Relaxed structures from a DFT study of interstitial K at the Frank partial of vacancy type in Si (Fd-3m)

They can include metastable forms and reference structures, such as a clean host or a free molecule. Learned potentials proposed many of the starting structures, and made any amorphous part.

The defect in the dipole's cell (KSi616, charge -1), relaxed in r2SCAN:
617
Lattice="21.269 -20.057 -2.2998 19.0102 20.057 1.6686 0 0 15.3992" pbc="T T T"
Si 34.03 -6.096 -0.564
Si 34.087 -3.702 -0.613
Si 36.298 -2.792 -0.633
Si 27.527 -4.707 -0.528
Si 22.982 -13.421 -0.353
Si 23.005 -11.077 -0.358
Si 29.712 -10.681 -0.421
Si 25.229 -10.254 -0.383
Si 25.213 -7.915 -0.379
Si 20.764 -7.288 -0.359
Si 31.91 -7.234 -0.444
Si 27.389 -7.026 -0.413
Si 20.771 -4.98 -0.364
Si 22.981 -4.209 -0.389
Si 18.622 -1.132 -0.376
Si 18.437 -17.272 -0.332
Si 20.705 -16.532 -0.341
Si 20.729 -14.186 -0.333
Si 16.21 -13.273 -0.292
Si 16.22 -10.918 -0.286
Si 18.502 -10.318 -0.323
Si 18.521 -8.001 -0.335
Si 14.029 -6.864 -0.287
Si 14.052 -4.534 -0.325
Si 16.361 -4.162 -0.345
Si 22.845 -1.923 -0.331
Si 24.971 -1.097 -0.282
Si 11.759 -9.681 -0.179
Si 11.736 -7.301 -0.153
Si 7.351 -6.043 -0.072
K 28.899 -1.764 -0.09
Si 24.822 1.169 -0.142
Si 7.389 -3.634 -0.036
Si 9.661 -2.887 -0.042
Si 2.814 -0.391 0.042
Si 27.077 1.479 0.015
Si 7.306 0.422 0.135
Si 9.544 -0.36 0.248
Si 30.834 0.737 0.969
Si 32.956 -0.365 1.135
Si 30.827 -4.156 1.187
Si 32.881 -2.868 1.238
Si 13.193 -1.367 1.276
Si 39.71 -0.383 1.302
Si 37.472 0.402 1.27
Si 15.472 -1.135 1.431
Si 32.937 3.759 1.39
Si 32.949 6.157 1.425
Si 26.389 -10.942 1.54
Si 28.572 -9.969 1.51
Si 28.614 -7.598 1.5
Si 30.773 -6.522 1.475
Si 24.189 -4.828 1.509
Si 26.418 -3.906 1.461
Si 19.658 -1.915 1.548
Si 15.427 1.129 1.531
Si 30.657 3.141 1.456
Si 21.853 -17.297 1.581
Si 24.11 -16.513 1.576
Si 24.13 -14.156 1.57
Si 17.319 -14.108 1.624
Si 19.597 -13.42 1.598
Si 26.359 -13.308 1.55
Si 19.627 -11.08 1.599
Si 21.881 -10.327 1.573
Si 15.119 -10.07 1.649
Si 21.897 -7.991 1.571
Si 15.121 -7.729 1.632
Si 17.414 -7.229 1.594
Si 24.123 -7.163 1.551
Si 17.444 -4.932 1.579
Si 19.669 -4.222 1.565
Si 12.975 -3.65 1.599
Si 21.81 -1.147 1.594
Si 17.534 1.952 1.6
Si 26.243 6.956 1.634
Si 28.522 7.457 1.561
Si 28.507 9.818 1.56
Si 24.064 10.995 1.626
Si 24.084 13.353 1.632
Si 12.841 -10.609 1.727
Si 26.107 -1.59 1.686
Si 21.696 1.154 1.672
Si 17.342 4.23 1.681
Si 23.929 4.201 1.666
Si 12.757 4.412 1.744
Si 26.221 4.626 1.67
Si 19.542 5.01 1.67
Si 19.528 7.317 1.68
Si 14.969 7.804 1.72
Si 21.767 8.047 1.66
Si 15.005 10.163 1.724
Si 21.784 10.365 1.655
Si 17.232 11.044 1.69
Si 17.268 13.397 1.686
Si 19.523 14.186 1.665
Si 19.56 16.535 1.665
Si 21.832 17.286 1.661
Si 8.406 -6.967 1.845
Si 10.657 -6.354 1.798
Si 10.668 -3.942 1.842
Si 23.833 1.925 1.768
Si 12.784 6.788 1.763
Si 10.581 10.464 1.816
Si 3.971 -3.553 1.912
Si 6.243 -2.809 1.905
Si 3.982 2.777 1.95
Si 10.684 3.123 1.938
Si 6.218 3.623 1.944
Si 6.229 6.006 1.921
Si 8.409 6.988 1.895
Si 6.189 -0.401 2.035
Si 27.668 0.206 1.994
Si 3.951 0.39 1.982
Si 10.562 0.662 2.232
Si 29.778 -0.566 2.76
Si 29.624 -3.188 3.043
Si 12.609 -0.127 3.146
Si 34.093 0.431 3.102
Si 34.036 -3.639 3.188
Si 36.275 -2.778 3.203
Si 36.323 -0.385 3.171
Si 34.029 -6.045 3.263
Si 34.037 2.852 3.285
Si 36.305 3.584 3.27
Si 29.72 -10.664 3.428
Si 31.907 -7.154 3.391
Si 27.482 -6.853 3.417
Si 27.565 -4.475 3.385
Si 16.48 -1.893 3.373
Si 29.616 4.072 3.419
Si 29.616 6.473 3.436
Si 31.872 7.066 3.37
Si 18.437 -17.271 3.518
Si 20.708 -16.527 3.51
Si 20.737 -14.179 3.518
Si 22.991 -13.404 3.497
Si 23.027 -11.055 3.492
Si 18.486 -10.334 3.528
Si 25.253 -10.2 3.464
Si 18.504 -8.016 3.519
Si 25.297 -7.844 3.458
Si 20.745 -7.3 3.498
Si 20.77 -4.992 3.48
Si 14.05 -4.537 3.525
Si 16.36 -4.162 3.504
Si 22.983 -4.226 3.451
Si 22.784 -1.946 3.535
Si 18.627 -1.135 3.464
Si 18.538 1.165 3.528
Si 14.216 1.582 3.45
Si 25.156 10.145 3.546
Si 27.428 10.715 3.497
Si 16.185 -13.305 3.558
Si 16.203 -10.943 3.565
Si 14.026 -6.868 3.563
Si 24.893 -1.128 3.608
Si 20.678 1.938 3.586
Si 27.313 3.723 3.577
Si 13.956 3.864 3.646
Si 20.636 4.246 3.591
Si 16.144 4.82 3.617
Si 22.85 4.971 3.59
Si 16.137 7.147 3.638
Si 22.868 7.271 3.584
Si 25.151 7.805 3.56
Si 18.363 7.998 3.61
Si 18.384 10.331 3.611
Si 20.638 11.101 3.585
Si 20.67 13.44 3.586
Si 16.126 14.136 3.616
Si 22.947 14.145 3.564
Si 16.165 16.5 3.595
Si 18.418 17.298 3.594
Si 11.758 -9.691 3.67
Si 11.733 -7.308 3.696
Si 24.843 1.144 3.699
Si 11.658 7.442 3.721
Si 11.716 9.811 3.739
Si 13.87 10.867 3.665
Si 13.909 13.241 3.654
Si 7.348 -6.04 3.783
Si 7.389 -3.631 3.817
Si 9.662 -2.887 3.81
Si 9.553 6.272 3.821
Si 2.815 -0.392 3.897
Si 0.572 0.386 3.868
Si 27.115 1.427 3.871
Si 7.356 2.845 3.873
Si 9.537 3.856 3.862
Si 7.306 0.418 3.987
Si 9.543 -0.363 4.099
Si 30.763 0.402 4.832
Si 30.761 -3.896 5.041
Si 32.987 -0.41 4.996
Si 32.925 -2.847 5.112
Si 13.202 -1.369 5.128
Si 39.698 -0.38 5.148
Si 37.454 0.403 5.114
Si 30.725 -6.329 5.239
Si 32.89 3.686 5.228
Si 28.579 -9.917 5.343
Si 28.635 -7.53 5.328
Si 26.359 -3.876 5.329
Si 15.483 -1.133 5.282
Si 30.624 2.945 5.256
Si 32.919 6.103 5.272
Si 21.853 -17.292 5.433
Si 24.111 -16.505 5.426
Si 24.137 -14.146 5.418
Si 19.594 -13.422 5.447
Si 26.364 -13.287 5.395
Si 19.627 -11.082 5.447
Si 26.403 -10.915 5.381
Si 21.884 -10.324 5.419
Si 21.912 -7.99 5.413
Si 17.404 -7.237 5.446
Si 24.144 -7.155 5.385
Si 17.443 -4.94 5.426
Si 24.164 -4.822 5.375
Si 19.668 -4.228 5.411
Si 12.975 -3.652 5.449
Si 19.628 -1.922 5.405
Si 15.421 1.131 5.383
Si 17.528 1.95 5.447
Si 28.541 7.397 5.38
Si 28.515 9.777 5.395
Si 17.315 -14.114 5.474
Si 15.11 -10.082 5.498
Si 15.112 -7.739 5.483
Si 26.103 -1.585 5.533
Si 21.771 -1.156 5.458
Si 21.695 1.147 5.512
Si 17.341 4.229 5.532
Si 23.937 4.189 5.507
Si 26.236 4.6 5.497
Si 19.539 5.009 5.52
Si 26.252 6.934 5.47
Si 19.526 7.317 5.53
Si 21.764 8.047 5.511
Si 21.782 10.365 5.506
Si 17.234 11.043 5.543
Si 24.061 10.998 5.475
Si 17.27 13.396 5.538
Si 24.082 13.355 5.483
Si 19.524 14.186 5.517
Si 19.562 16.535 5.517
Si 21.832 17.285 5.513
Si 12.834 -10.626 5.575
Si 10.659 -6.358 5.646
Si 23.836 1.913 5.601
Si 12.76 4.397 5.604
Si 12.794 6.766 5.63
Si 14.972 7.8 5.576
Si 15.012 10.158 5.581
Si 8.411 -6.982 5.689
Si 10.668 -3.945 5.692
Si 8.407 7.002 5.746
Si 10.568 10.522 5.665
Si 3.973 -3.555 5.763
Si 6.242 -2.808 5.757
Si 27.694 0.146 5.825
Si 3.955 0.392 5.833
Si 3.984 2.778 5.802
Si 10.685 3.117 5.794
Si 6.219 3.626 5.795
Si 6.233 6.011 5.773
Si 6.19 -0.402 5.887
Si 10.564 0.658 6.083
Si 29.744 -0.659 6.688
Si 34.059 -3.641 7.047
Si 29.621 -3.144 6.972
Si 36.32 -0.383 7.027
Si 12.611 -0.129 6.995
Si 34.084 0.42 6.964
Si 34.029 -6.037 7.111
Si 36.286 -2.777 7.056
Si 34.026 2.834 7.13
Si 36.296 3.579 7.119
Si 31.87 -7.069 7.165
Si 27.552 -4.435 7.232
Si 16.48 -1.898 7.23
Si 29.616 4.005 7.229
Si 31.86 7.044 7.214
Si 22.995 -13.396 7.344
Si 23.035 -11.044 7.338
Si 29.718 -10.635 7.258
Si 25.265 -10.183 7.307
Si 25.31 -7.822 7.301
Si 20.752 -7.303 7.342
Si 27.499 -6.819 7.257
Si 20.758 -4.996 7.336
Si 22.965 -4.227 7.314
Si 18.627 -1.138 7.331
Si 14.218 1.581 7.31
Si 29.614 6.424 7.272
Si 27.436 10.692 7.335
Si 18.427 -17.267 7.371
Si 20.703 -16.523 7.361
Si 20.738 -14.174 7.366
Si 16.179 -13.312 7.407
Si 16.199 -10.949 7.414
Si 18.484 -10.338 7.376
Si 18.508 -8.019 7.366
Si 14.023 -6.872 7.413
Si 14.051 -4.541 7.373
Si 16.361 -4.166 7.352
Si 22.773 -1.947 7.388
Si 24.879 -1.128 7.45
Si 18.534 1.162 7.372
Si 20.671 1.935 7.423
Si 27.308 3.708 7.415
Si 20.639 4.243 7.437
Si 22.855 4.966 7.43
Si 22.872 7.267 7.428
Si 25.156 7.804 7.392
Si 25.159 10.142 7.387
Si 20.637 11.101 7.437
Si 20.666 13.438 7.439
Si 22.944 14.143 7.416
Si 16.15 16.508 7.432
Si 18.407 17.301 7.437
Si 11.757 -9.697 7.517
Si 11.731 -7.312 7.546
Si 24.826 1.141 7.542
Si 13.957 3.863 7.508
Si 16.145 4.817 7.471
Si 16.138 7.145 7.492
Si 18.363 7.997 7.462
Si 18.383 10.33 7.464
Si 13.862 10.888 7.502
Si 13.904 13.27 7.487
Si 16.126 14.145 7.464
Si 7.351 -6.044 7.626
Si 11.652 7.459 7.565
Si 11.709 9.835 7.574
Si 7.39 -3.635 7.663
Si 9.662 -2.888 7.658
Si 2.815 -0.391 7.742
Si 0.574 0.39 7.71
Si 27.098 1.415 7.675
Si 7.356 2.847 7.723
Si 9.535 3.861 7.712
Si 9.552 6.279 7.667
Si 7.306 0.421 7.837
Si 9.544 -0.362 7.951
Si 30.737 0.382 8.683
Si 30.782 -3.932 8.891
Si 32.968 -0.418 8.857
Si 32.931 -2.862 8.968
Si 13.195 -1.371 8.977
Si 39.711 -0.379 8.993
Si 37.474 0.407 8.957
Si 30.725 -6.338 9.087
Si 15.474 -1.141 9.133
Si 30.607 2.919 9.11
Si 32.875 3.673 9.075
Si 32.912 6.093 9.12
Si 26.365 -13.286 9.241
Si 26.402 -10.912 9.226
Si 28.58 -9.917 9.185
Si 28.63 -7.53 9.17
Si 24.149 -7.151 9.233
Si 24.166 -4.819 9.23
Si 26.364 -3.87 9.191
Si 15.433 1.123 9.233
Si 28.544 7.378 9.219
Si 28.517 9.763 9.241
Si 21.854 -17.292 9.279
Si 24.112 -16.504 9.273
Si 17.313 -14.11 9.325
Si 24.138 -14.144 9.265
Si 19.593 -13.419 9.295
Si 19.628 -11.08 9.295
Si 21.885 -10.322 9.266
Si 15.111 -10.081 9.347
Si 21.916 -7.988 9.261
Si 15.115 -7.738 9.331
Si 17.408 -7.235 9.293
Si 17.44 -4.938 9.278
Si 19.664 -4.227 9.266
Si 12.975 -3.653 9.297
Si 19.65 -1.921 9.268
Si 21.8 -1.154 9.328
Si 17.538 1.949 9.3
Si 26.225 4.627 9.318
Si 26.247 6.951 9.307
Si 24.066 10.991 9.322
Si 24.085 13.349 9.331
Si 12.834 -10.625 9.423
Si 26.101 -1.57 9.374
Si 21.675 1.147 9.355
Si 23.807 1.919 9.433
Si 17.346 4.227 9.381
Si 23.932 4.194 9.355
Si 19.545 5.007 9.367
Si 19.531 7.315 9.379
Si 14.967 7.81 9.422
Si 21.769 8.044 9.357
Si 15 10.17 9.424
Si 21.786 10.363 9.354
Si 17.228 11.047 9.393
Si 17.259 13.399 9.391
Si 19.517 14.187 9.368
Si 19.56 16.535 9.359
Si 21.831 17.286 9.359
Si 8.409 -6.978 9.534
Si 10.657 -6.357 9.494
Si 10.668 -3.946 9.541
Si 12.754 4.42 9.459
Si 12.78 6.8 9.485
Si 10.549 10.586 9.478
Si 3.97 -3.555 9.611
Si 6.242 -2.809 9.604
Si 3.985 2.782 9.649
Si 10.686 3.123 9.641
Si 6.219 3.633 9.641
Si 6.234 6.021 9.616
Si 8.407 7.021 9.585
Si 6.189 -0.401 9.735
Si 27.659 0.199 9.658
Si 3.952 0.394 9.681
Si 10.564 0.663 9.933
Si 29.659 -0.77 10.421
Si 29.579 -3.176 10.739
Si 12.61 -0.127 10.844
Si 34.119 0.448 10.779
Si 34.103 -3.68 10.868
Si 36.31 -2.775 10.897
Si 36.342 -0.378 10.862
Si 34.005 -6.053 10.983
Si 34.002 2.849 10.992
Si 36.282 3.583 10.977
Si 29.714 -10.639 11.107
Si 27.502 -6.867 11.122
Si 31.773 -6.945 11.122
Si 27.558 -4.486 11.085
Si 16.476 -1.897 11.078
Si 29.595 4.001 11.106
Si 29.616 6.424 11.126
Si 31.862 7.044 11.063
Si 18.433 -17.27 11.215
Si 20.706 -16.525 11.206
Si 20.738 -14.176 11.213
Si 22.994 -13.401 11.192
Si 23.03 -11.049 11.186
Si 18.489 -10.331 11.224
Si 25.26 -10.197 11.157
Si 18.512 -8.013 11.214
Si 25.305 -7.837 11.151
Si 20.755 -7.297 11.188
Si 20.762 -4.989 11.188
Si 14.05 -4.537 11.224
Si 16.36 -4.165 11.204
Si 22.972 -4.222 11.169
Si 18.621 -1.135 11.177
Si 18.544 1.165 11.229
Si 14.223 1.578 11.152
Si 25.16 7.797 11.248
Si 25.161 10.138 11.239
Si 27.434 10.7 11.174
Si 16.184 -13.299 11.26
Si 16.205 -10.938 11.264
Si 14.027 -6.867 11.261
Si 22.826 -1.939 11.262
Si 24.95 -1.119 11.331
Si 20.684 1.939 11.283
Si 27.278 3.794 11.254
Si 13.963 3.859 11.346
Si 20.642 4.246 11.288
Si 16.148 4.82 11.316
Si 22.857 4.972 11.282
Si 16.139 7.149 11.335
Si 22.874 7.271 11.278
Si 18.366 7.997 11.309
Si 18.385 10.331 11.31
Si 20.639 11.1 11.283
Si 13.875 13.26 11.345
Si 20.669 13.439 11.285
Si 16.108 14.142 11.319
Si 22.947 14.143 11.263
Si 16.168 16.505 11.278
Si 18.42 17.301 11.285
Si 11.759 -9.688 11.364
Si 11.734 -7.307 11.393
Si 24.77 1.148 11.379
Si 27.008 1.529 11.448
Si 11.633 7.516 11.418
Si 11.663 9.921 11.431
Si 13.855 10.89 11.354
Si 7.351 -6.044 11.475
Si 7.389 -3.634 11.513
Si 9.661 -2.888 11.508
Si 9.553 6.294 11.507
Si 2.815 -0.39 11.593
Si 0.571 0.389 11.563
Si 7.359 2.852 11.567
Si 9.537 3.87 11.555
Si 7.307 0.422 11.684
Si 9.543 -0.363 11.798
Si 30.852 -0.564 12.504
Si 33.19 -0.496 12.691
Si 30.744 -2.928 12.77
Si 33.119 -2.865 12.816
Si 13.195 -1.368 12.827
Si 39.703 -0.382 12.846
Si 37.461 0.402 12.816
Si 28.551 -10.025 13.048
Si 26.4 -3.849 13.031
Si 15.475 -1.138 12.983
Si 32.866 3.695 12.96
Si 32.914 6.114 12.978
Si 21.851 -17.298 13.128
Si 24.107 -16.517 13.122
Si 24.125 -14.161 13.116
Si 19.601 -13.414 13.144
Si 26.353 -13.321 13.093
Si 19.633 -11.073 13.143
Si 26.367 -10.961 13.082
Si 21.89 -10.318 13.116
Si 21.917 -7.98 13.107
Si 28.542 -7.681 13.061
Si 17.417 -7.226 13.143
Si 24.151 -7.146 13.081
Si 17.445 -4.931 13.129
Si 24.183 -4.803 13.08
Si 19.668 -4.221 13.116
Si 12.975 -3.651 13.148
Si 19.643 -1.916 13.11
Si 15.431 1.126 13.082
Si 28.535 7.416 13.061
Si 28.513 9.789 13.081
Si 17.324 -14.101 13.172
Si 15.124 -10.061 13.197
Si 15.124 -7.722 13.181
Si 30.575 -6.486 13.202
Si 26.28 -1.504 13.222
Si 21.789 -1.144 13.164
Si 21.696 1.157 13.219
Si 17.537 1.952 13.15
Si 30.531 3.18 13.157
Si 17.345 4.23 13.23
Si 23.935 4.205 13.21
Si 26.231 4.625 13.212
Si 19.545 5.009 13.218
Si 26.248 6.952 13.177
Si 19.531 7.316 13.228
Si 21.769 8.045 13.208
Si 21.785 10.364 13.204
Si 17.23 11.044 13.238
Si 24.066 10.992 13.172
Si 17.264 13.397 13.234
Si 24.085 13.35 13.18
Si 19.522 14.186 13.214
Si 19.561 16.535 13.212
Si 21.832 17.286 13.21
Si 12.848 -10.594 13.274
Si 10.659 -6.356 13.344
Si 23.833 1.932 13.309
Si 12.757 4.411 13.29
Si 12.784 6.788 13.307
Si 14.97 7.807 13.268
Si 15.003 10.168 13.269
Si 8.409 -6.976 13.385
Si 10.667 -3.944 13.391
Si 27.744 0.505 13.421
Si 8.413 7.018 13.43
Si 10.516 10.658 13.381
Si 3.971 -3.555 13.461
Si 6.242 -2.808 13.454
Si 3.954 0.393 13.53
Si 3.986 2.782 13.496
Si 10.684 3.125 13.486
Si 6.222 3.633 13.488
Si 6.235 6.021 13.462
Si 6.19 -0.401 13.583
Si 10.563 0.663 13.779
Si 30.023 0.958 13.974
Si 29.892 -4.453 14.365
Si 36.338 -0.39 14.735
Si 12.609 -0.124 14.693
Si 34.124 0.447 14.67
Si 34.039 2.861 14.841
Si 36.309 3.591 14.82
Si 16.477 -1.894 14.928
Si 31.872 7.088 14.921
Si 14.219 1.583 14.999
Si 29.581 4.247 15.04
Si 29.594 6.59 15.017
Si 27.433 10.702 15.03
Si 18.543 1.167 15.079
Si 20.684 1.941 15.138
Si 20.64 4.248 15.14
Si 22.855 4.973 15.137
Si 22.872 7.272 15.132
Si 25.156 7.805 15.106
Si 25.159 10.144 15.093
Si 20.638 11.101 15.134
Si 20.669 13.439 15.134
Si 22.947 14.143 15.112
Si 16.161 16.503 15.136
Si 18.414 17.299 15.139
Si 27.303 3.775 15.156
Si 13.958 3.866 15.192
Si 16.146 4.821 15.165
Si 16.138 7.149 15.185
Si 11.649 7.47 15.243
Si 18.365 7.997 15.158
Si 11.695 9.854 15.245
Si 18.383 10.331 15.159
Si 13.863 10.879 15.202
Si 13.898 13.256 15.193
Si 16.123 14.14 15.163
Si 0.57 0.385 15.413
Si 7.356 2.85 15.418
Si 9.536 3.864 15.405
Si 9.55 6.286 15.357
